At the transition-state theory on rev-vdW-DF2//r²SCAN+rVV10 level, RuO4 adsorbed on a full inhibitor layer of octylphosphonic acid (bound by OctPO3H2 → PC8H18O3* + ½ H2; 5.0 per nm²) on bare TiN(100) (1.78 nm² cell, gas at 10 Pa) (remark: not checked against measurements; its electronic state is in doubt; with estimated vibrations) shows a lg θ$_{eq}$ for molecular adsorption at 250 °C, with no reactions considered of 0.0.

At the RPBE//r²SCAN+rVV10 level, the reaction C4H11O3Si* → C4H9* + H2O3Si* at a full inhibitor layer of butyltrihydroxysilane (bound by Si(nBu)(OH)3 → SiC4H11O3* + ½ H2; 5.4 per nm²) on bare Cu(111) surface (1.48 nm² supercell) (remark: r2SCAN+rVV10 missed its lab check on layers' densities and losses; the reference surface relaxed to a lower form) shows an activation energy of 2.75 eV.